Simulation summary

Within r2SCAN, tetragonal TiNi5Sb [P4/mmm, No. 123] is found to have a ⟨q_Bader⟩(Ti) of 1.46 e, a ⟨q_Bader⟩(Ni) of -0.32 e and a ⟨q_Bader⟩(Sb) of 0.16 e.
Within r2SCAN, triclinic Sr2InReN4 [P-1, No. 2] is found to have a ⟨q_Bader⟩(Sr) of 1.54 e, a ⟨q_Bader⟩(In) of 0.59 e, a ⟨q_Bader⟩(Re) of 2.21 e and a ⟨q_Bader⟩(N) of -1.47 e.
orthorhombic TiCrB4 [Immm, No. 71] was studied in r2SCAN, where its ⟨q_Bader⟩(Ti) equals 1.55 e, its ⟨q_Bader⟩(Cr) equals 1.09 e and its ⟨q_Bader⟩(B) equals -0.66 e.
tetragonal Ti2RhIn [P4/mmm, No. 123] was studied in r2SCAN, where its ⟨q_Bader⟩(Ti) equals 1.17 e, its ⟨q_Bader⟩(Rh) equals -1.55 e and its ⟨q_Bader⟩(In) equals -0.79 e.
Within r2SCAN, Pd3PtCu2 [Cmmm] is found to have a ⟨q_Bader⟩(Pd) of -0.10 e, a ⟨q_Bader⟩(Pt) of -0.33 e and a ⟨q_Bader⟩(Cu) of 0.31 e.
monoclinic Rb2Zn3F8 [C2/m, No. 12] was studied in r2SCAN, where its ⟨q_Bader⟩(Rb) equals 0.92 e, its ⟨q_Bader⟩(Zn) equals 1.50 e and its ⟨q_Bader⟩(F) equals -0.79 e.
orthorhombic RbNbB2O6 [Pmn21, No. 31] was studied in r2SCAN, where its ⟨q_Bader⟩(Rb) equals 0.91 e, its ⟨q_Bader⟩(Nb) equals 2.93 e, its ⟨q_Bader⟩(B) equals 2.42 e and its ⟨q_Bader⟩(O) equals -1.45 e.
Within r2SCAN, trigonal CaAgAlF6 [P-31c, No. 163] is found to have a ⟨q_Bader⟩(Ag) of 0.78 e, a ⟨q_Bader⟩(Ca) of 1.72 e, a ⟨q_Bader⟩(Al) of 2.64 e and a ⟨q_Bader⟩(F) of -0.86 e.
Within r2SCAN, Sr2Ir2In3Sn [Cm] is found to have a ⟨q_Bader⟩(Sr) of 1.37 e, a ⟨q_Bader⟩(Ir) of -1.54 e, a ⟨q_Bader⟩(In) of 0.10 e and a ⟨q_Bader⟩(Sn) of 0.05 e.
Within r2SCAN, tetragonal Ru2AlSn [P4/mmm, No. 123] is found to have a ⟨q_Bader⟩(Ru) of -1.34 e, a ⟨q_Bader⟩(Al) of 1.98 e and a ⟨q_Bader⟩(Sn) of 0.70 e.
Rb3Al2As3 [P21/m] was studied in r²SCAN+rVV10, where its ⟨q_Bader⟩(Rb) equals 0.75 e, its ⟨q_Bader⟩(Al) equals 2.00 e and its ⟨q_Bader⟩(As) equals -2.08 e.
Within r2SCAN, monoclinic Ca3Au2Ga4 [C2/m, No. 12] is found to have a ⟨q_Bader⟩(Ca) of 1.39 e, a ⟨q_Bader⟩(Au) of -1.30 e and a ⟨q_Bader⟩(Ga) of -0.39 e.